Relaxed structures from a DFT study of F at the Σ5 (210)[001] symmetric tilt grain boundary in bcc Mo

They can include metastable forms and reference structures, such as a clean host or a free molecule. Learned potentials proposed many of the starting structures, and made any amorphous part.

A slab (FMo145), relaxed in r2SCAN with the first 21 atoms held:
146
Lattice="12.6031 0 0 0 7.0453 0 0 0 38.36" pbc="T T F"
Mo 2.376 6.385 17.696
Mo 5.518 6.445 17.735
Mo 8.611 6.407 17.716
Mo 11.773 6.369 17.674
Mo 0.765 4.234 18.107
Mo 3.894 4.19 18.112
Mo 7.087 4.167 18.13
Mo 10.257 4.192 18.113
Mo 11.947 1.785 18.876
Mo 1.913 1.766 19.008
Mo 9.458 1.677 19.153
Mo 4.397 1.759 19.28
Mo 6.964 1.787 19.431
Mo 2.398 4.194 20.187
Mo 5.528 4.236 20.19
Mo 8.638 4.195 20.188
Mo 11.805 4.174 20.171
Mo 0.776 6.447 20.563
Mo 3.915 6.391 20.597
Mo 7.118 6.372 20.633
Mo 10.282 6.41 20.575
F 5.351 5.541 4.612
Mo 5.476 4.896 6.377
Mo 8.631 4.868 6.494
Mo 0.758 2.701 7.141
Mo 3.983 2.867 7.129
Mo 7.057 2.872 7.08
Mo 10.154 2.885 7.106
Mo 2.315 0.791 7.715
Mo 5.482 0.766 7.73
Mo 8.657 0.797 7.728
Mo 11.801 0.798 7.699
Mo 7.075 5.65 8.321
Mo 3.931 5.658 8.336
Mo 10.197 5.66 8.324
Mo 0.758 5.753 8.419
Mo 2.339 3.561 9.042
Mo 11.793 3.557 9.042
Mo 5.489 3.542 9.114
Mo 8.636 3.542 9.115
Mo 0.767 1.43 9.794
Mo 3.903 1.418 9.777
Mo 7.06 1.403 9.784
Mo 10.227 1.422 9.767
Mo 2.329 6.353 10.464
Mo 5.476 6.353 10.5
Mo 8.65 6.355 10.503
Mo 11.803 6.355 10.456
Mo 0.763 4.244 11.176
Mo 3.907 4.252 11.189
Mo 7.063 4.256 11.217
Mo 10.222 4.254 11.181
Mo 2.343 2.134 11.89
Mo 5.494 2.134 11.912
Mo 8.634 2.134 11.909
Mo 11.789 2.134 11.886
Mo 0.768 0.021 12.575
Mo 3.922 0.025 12.602
Mo 7.062 0.031 12.63
Mo 10.206 0.025 12.59
Mo 2.345 4.966 13.304
Mo 5.494 4.958 13.328
Mo 8.634 4.958 13.321
Mo 11.79 4.967 13.295
Mo 0.765 2.858 13.96
Mo 3.918 2.857 14
Mo 7.064 2.853 14.028
Mo 10.212 2.858 13.978
Mo 2.349 0.715 14.714
Mo 5.493 0.713 14.736
Mo 8.631 0.71 14.723
Mo 11.79 0.714 14.699
Mo 0.767 5.676 15.411
Mo 3.922 5.683 15.441
Mo 10.213 5.676 15.428
Mo 7.063 5.687 15.471
Mo 5.484 3.547 16.111
Mo 8.658 3.548 16.101
Mo 2.323 3.556 16.085
Mo 11.807 3.552 16.07
Mo 0.763 1.407 16.666
Mo 10.237 1.412 16.7
Mo 3.873 1.422 16.77
Mo 7.08 1.433 16.865
Mo 11.811 1.434 21.438
Mo 2.418 1.424 21.523
Mo 5.528 1.409 21.632
Mo 8.657 1.413 21.602
Mo 0.806 3.546 22.187
Mo 10.235 3.55 22.198
Mo 3.968 3.558 22.212
Mo 7.088 3.552 22.229
Mo 11.83 5.687 22.831
Mo 2.369 5.683 22.857
Mo 5.523 5.677 22.888
Mo 8.681 5.677 22.873
Mo 0.797 0.712 23.562
Mo 3.941 0.715 23.584
Mo 7.103 0.714 23.602
Mo 10.263 0.709 23.574
Mo 2.372 2.857 24.298
Mo 5.524 2.859 24.338
Mo 8.681 2.858 24.322
Mo 11.829 2.852 24.273
Mo 0.797 4.955 24.97
Mo 3.946 4.965 24.993
Mo 7.103 4.965 25.004
Mo 10.259 4.957 24.978
Mo 2.367 0.023 25.695
Mo 5.522 0.019 25.724
Mo 8.687 0.022 25.709
Mo 11.831 0.028 25.671
Mo 0.796 2.13 26.384
Mo 3.946 2.13 26.407
Mo 7.104 2.129 26.414
Mo 10.259 2.129 26.389
Mo 2.381 4.249 27.109
Mo 5.526 4.241 27.123
Mo 8.672 4.25 27.12
Mo 11.829 4.252 27.084
Mo 0.814 6.351 27.796
Mo 3.962 6.35 27.839
Mo 7.09 6.351 27.844
Mo 10.241 6.351 27.802
Mo 2.389 1.417 28.521
Mo 5.526 1.429 28.505
Mo 8.665 1.418 28.529
Mo 11.829 1.399 28.517
Mo 0.8 3.531 29.179
Mo 10.255 3.53 29.183
Mo 3.953 3.553 29.25
Mo 7.101 3.555 29.255
Mo 5.526 5.75 29.879
Mo 11.83 5.639 29.979
Mo 2.361 5.658 29.964
Mo 8.694 5.66 29.97
Mo 0.808 0.787 30.578
Mo 3.965 0.792 30.596
Mo 7.087 0.794 30.6
Mo 10.247 0.786 30.583
Mo 5.526 2.693 31.16
Mo 2.322 2.865 31.186
Mo 8.735 2.868 31.19
Mo 11.83 2.871 31.239
Mo 0.813 4.864 31.798
Mo 10.247 4.861 31.802

A slab (Mo146), relaxed in r2SCAN with the first 21 atoms held:
146
Lattice="12.6031 0 0 0 7.0453 0 0 0 38.36" pbc="T T F"
Mo 2.376 6.385 17.696
Mo 5.518 6.445 17.735
Mo 8.611 6.407 17.716
Mo 11.773 6.369 17.674
Mo 0.765 4.234 18.107
Mo 3.894 4.19 18.112
Mo 7.087 4.167 18.13
Mo 10.257 4.192 18.113
Mo 11.947 1.785 18.876
Mo 1.913 1.766 19.008
Mo 9.458 1.677 19.153
Mo 4.397 1.759 19.28
Mo 6.964 1.787 19.431
Mo 2.398 4.194 20.187
Mo 5.528 4.236 20.19
Mo 8.638 4.195 20.188
Mo 11.805 4.174 20.171
Mo 0.776 6.447 20.563
Mo 3.915 6.391 20.597
Mo 7.118 6.372 20.633
Mo 10.282 6.41 20.575
Mo 7.053 0.008 5.846
Mo 5.532 4.96 6.454
Mo 8.573 4.96 6.45
Mo 7.054 2.914 6.986
Mo 0.755 2.729 7.143
Mo 3.971 2.863 7.103
Mo 10.138 2.866 7.099
Mo 5.494 0.74 7.648
Mo 8.617 0.74 7.644
Mo 2.332 0.813 7.729
Mo 11.781 0.815 7.726
Mo 3.914 5.672 8.348
Mo 10.198 5.674 8.342
Mo 7.055 5.608 8.392
Mo 0.756 5.75 8.419
Mo 2.321 3.563 9.037
Mo 11.794 3.565 9.033
Mo 5.463 3.522 9.095
Mo 8.65 3.522 9.09
Mo 0.757 1.437 9.792
Mo 3.88 1.422 9.798
Mo 7.056 1.408 9.772
Mo 10.234 1.422 9.791
Mo 2.316 6.355 10.463
Mo 5.463 6.361 10.505
Mo 8.652 6.361 10.499
Mo 11.801 6.355 10.459
Mo 0.757 4.239 11.18
Mo 7.057 4.247 11.219
Mo 3.904 4.254 11.186
Mo 10.212 4.255 11.176
Mo 2.339 2.136 11.886
Mo 5.486 2.14 11.915
Mo 8.63 2.14 11.909
Mo 11.781 2.135 11.882
Mo 0.762 0.02 12.579
Mo 3.919 0.018 12.61
Mo 7.057 0.031 12.624
Mo 10.199 0.017 12.597
Mo 2.341 4.967 13.304
Mo 5.49 4.957 13.327
Mo 8.628 4.959 13.32
Mo 11.784 4.968 13.295
Mo 0.762 2.861 13.97
Mo 3.916 2.858 13.997
Mo 7.06 2.852 14.026
Mo 10.206 2.859 13.976
Mo 2.345 0.718 14.71
Mo 5.491 0.712 14.733
Mo 8.626 0.709 14.722
Mo 11.786 0.718 14.696
Mo 0.764 5.681 15.416
Mo 3.916 5.684 15.446
Mo 10.211 5.677 15.432
Mo 7.061 5.689 15.47
Mo 5.482 3.546 16.108
Mo 8.656 3.548 16.099
Mo 2.32 3.559 16.083
Mo 11.805 3.553 16.069
Mo 0.762 1.407 16.67
Mo 10.235 1.413 16.7
Mo 3.872 1.423 16.77
Mo 7.077 1.436 16.867
Mo 11.809 1.435 21.439
Mo 2.417 1.425 21.523
Mo 5.527 1.41 21.633
Mo 8.656 1.415 21.603
Mo 0.805 3.547 22.187
Mo 3.967 3.559 22.212
Mo 7.087 3.553 22.23
Mo 10.235 3.551 22.198
Mo 11.829 5.688 22.83
Mo 2.367 5.685 22.857
Mo 5.521 5.679 22.888
Mo 8.679 5.678 22.873
Mo 0.795 0.714 23.561
Mo 3.939 0.716 23.583
Mo 7.101 0.716 23.602
Mo 10.261 0.711 23.574
Mo 2.369 2.859 24.298
Mo 5.522 2.861 24.339
Mo 8.679 2.86 24.323
Mo 11.827 2.854 24.273
Mo 0.794 4.958 24.969
Mo 3.943 4.967 24.993
Mo 7.1 4.968 25.005
Mo 10.256 4.959 24.978
Mo 2.364 0.025 25.695
Mo 5.519 0.021 25.724
Mo 8.685 0.024 25.71
Mo 11.828 0.03 25.671
Mo 0.793 2.132 26.384
Mo 3.943 2.132 26.407
Mo 7.101 2.131 26.414
Mo 10.257 2.131 26.389
Mo 5.522 4.244 27.123
Mo 2.378 4.252 27.109
Mo 8.669 4.253 27.12
Mo 11.826 4.254 27.084
Mo 0.811 6.354 27.796
Mo 3.958 6.353 27.84
Mo 7.087 6.354 27.844
Mo 10.237 6.354 27.803
Mo 2.386 1.42 28.521
Mo 5.522 1.432 28.505
Mo 8.661 1.421 28.529
Mo 11.826 1.402 28.517
Mo 0.796 3.534 29.179
Mo 10.251 3.534 29.184
Mo 3.949 3.557 29.25
Mo 7.097 3.558 29.255
Mo 5.522 5.753 29.88
Mo 11.826 5.643 29.979
Mo 2.357 5.661 29.964
Mo 8.69 5.663 29.97
Mo 0.804 0.79 30.578
Mo 3.961 0.796 30.596
Mo 7.083 0.797 30.6
Mo 10.243 0.79 30.583
Mo 5.522 2.697 31.16
Mo 2.318 2.869 31.186
Mo 8.731 2.872 31.191
Mo 11.826 2.874 31.239
Mo 0.809 4.867 31.799
Mo 10.242 4.865 31.802
